We ran DFT (r2SCAN) on the V_{Mo}^0 defect in monoclinic NbW5Mo2 (C2/m, #12) (supercell size: 24 atoms) and found that its average outward relaxation of the first-neighbor shell around the defect is -0.013 angstrom and its displacement d_max of the most displaced host atom is 0.033 angstrom.
When a neutral O vacancy (site 2 of 3) in Sr3OsO6 (P-1) (30-atom cell) is calculated with DFT (r2SCAN), the average outward relaxation of the first-neighbor shell around the defect is 0.340 angstrom and the displacement d_max of the most displaced host atom is 1.283 angstrom.
When the V_{Pt}^0 defect in cubic NbPtCu4 (F-43m, #216) (supercell size: 24 atoms) is calculated with DFT (r2SCAN), the average outward relaxation of the first-neighbor shell around the defect is -0.008 angstrom and the displacement d_max of the most displaced host atom is 0.026 angstrom.
When the V_{S}^0 defect (site 3 of 3) in monoclinic Zn6S5Se (C2, #5) (supercell size: 36 atoms) is calculated with hybrid DFT (HSE06), the average outward relaxation of the first-neighbor shell around the defect is -0.112 angstrom and the displacement d_max of the most displaced host atom is 0.608 angstrom.
When the V_{Ir}^0 defect (site 1 of 3) in orthorhombic Sr2Ir5Ge4 (Fmmm, #69) (supercell size: 33 atoms) is calculated with DFT (r2SCAN), the average outward relaxation of the first-neighbor shell around the defect is -0.128 angstrom and the displacement d_max of the most displaced host atom is 0.213 angstrom.
When the V_{O}^0 defect (site 1 of 4) in monoclinic LiSb3O8 (P2_1/c, #14) (supercell size: 48 atoms) is calculated with DFT (r2SCAN), the average outward relaxation of the first-neighbor shell around the defect is 0.002 angstrom and the displacement d_max of the most displaced host atom is 0.395 angstrom.
We ran DFT (r2SCAN) on the V_{Pt}^0 defect (8-fold site) in tetragonal Nb4Pt5Sn5 (I-4, #82) (supercell size: 28 atoms) and found that its average outward relaxation of the first-neighbor shell around the defect is -0.118 angstrom and its displacement d_max of the most displaced host atom is 0.148 angstrom.
We ran r2SCAN+rVV10 on the Pt_{Se}^0 defect (next to 1 Pt and 2 Ti) in monoclinic TiPtS2Se2 (Pm, #6) (supercell size: 24 atoms) and found that its average outward relaxation of the first-neighbor shell around the defect is -0.028 angstrom and its displacement d_max of the most displaced host atom is 0.070 angstrom.
We ran DFT (r2SCAN) on the V_{Zr}^0 defect (5-fold site) in triclinic HfZr2Pd4As4 (P1, #1) (supercell size: 33 atoms) and found that its average outward relaxation of the first-neighbor shell around the defect is -0.011 angstrom and its displacement d_max of the most displaced host atom is 0.183 angstrom.
When the Al_{Sc}^0 defect (site 3 of 4) in tetragonal Sc9ZrAl2 (P4/mmm, #123) (supercell size: 24 atoms) is calculated with DFT (r2SCAN), the average outward relaxation of the first-neighbor shell around the defect is -0.066 angstrom and the displacement d_max of the most displaced host atom is 0.130 angstrom.
When the Co_{Sc}^0 defect in hexagonal Sc2CoAl3 (P6_3/mmc, #194) (supercell size: 36 atoms) is calculated with DFT (r2SCAN), the average outward relaxation of the first-neighbor shell around the defect is -0.044 angstrom and the displacement d_max of the most displaced host atom is 0.133 angstrom.
When the V_{Pt}^0 defect in hexagonal Nb2PtGa3 (P6_3/mmc, #194) (supercell size: 36 atoms) is calculated with DFT (r2SCAN), the average outward relaxation of the first-neighbor shell around the defect is -0.218 angstrom and the displacement d_max of the most displaced host atom is 0.239 angstrom.
When the V_{Sr}^0 defect in tetragonal SrRhAuGa2 (P4/nmm, #129) (supercell size: 30 atoms) is calculated with DFT (r2SCAN), the average outward relaxation of the first-neighbor shell around the defect is -0.022 angstrom and the displacement d_max of the most displaced host atom is 0.050 angstrom.
We ran hybrid DFT (HSE06) on a neutral H vacancy in HInO2 (P213) (64-atom cell) and found that its average outward relaxation of the first-neighbor shell around the defect is -0.070 angstrom and its displacement d_max of the most displaced host atom is 0.124 angstrom.
When a neutral Na vacancy in Cs2NaTlF6 (Fm-3m) (40-atom cell) is calculated with DFT (r2SCAN), the average outward relaxation of the first-neighbor shell around the defect is 0.083 angstrom and the displacement d_max of the most displaced host atom is 0.083 angstrom.
We ran DFT-PBEsol on the V_{Sn}^0 defect (site 2 of 3) in tetragonal La2Ag3CuSn4 (P-4m2, #115) (supercell size: 30 atoms) and found that its average outward relaxation of the first-neighbor shell around the defect is -0.842 angstrom and its displacement d_max of the most displaced host atom is 0.861 angstrom.